{"formula": "Sr3Sc2Si3O12", "sg": "#230", "xc": "r²SCAN", "Sc quadrupolar coupling constant CQ (absolute value) [MHz]": 19.0, "position of the highest-frequency peak in the scandium NQR spectrum [MHz]": 4.07, "Vzz at the Si nucleus [×10²¹ V/m²]": -1.38, "Si quadrupolar asymmetry parameter ηQ": 0.00, "Vzz at the O nucleus [×10²¹ V/m²]": 6.29, "O quadrupolar asymmetry parameter ηQ": 0.28}
{"formula": "CsBiCdI6", "sg": "#149", "xc": "r²SCAN+rVV10", "I quadrupolar coupling constant CQ (absolute value) [MHz]": 531, "position of the highest-frequency peak in the iodine NQR spectrum [MHz]": 147}
{"formula": "MgCo3Ga2", "sg": "#123", "xc": "r²SCAN", "Ga quadrupolar coupling constant CQ (absolute value) [MHz]": 4.00, "position of the highest-frequency peak in the gallium NQR spectrum [MHz]": 2.01}
{"formula": "Zr2MnGa2", "sg": "P4/mbm", "xc": "r²SCAN", "Mn quadrupolar coupling constant CQ (absolute value) [MHz]": 22.2, "position of the highest-frequency peak in the manganese NQR spectrum [MHz]": 6.63, "Vzz at the Ga nucleus [×10²¹ V/m²]": -3.51, "Ga quadrupolar asymmetry parameter ηQ": 0.67, "Ga quadrupolar coupling constant CQ (absolute value) [MHz]": 14.5, "position of the highest-frequency peak in the gallium NQR spectrum [MHz]": 7.78}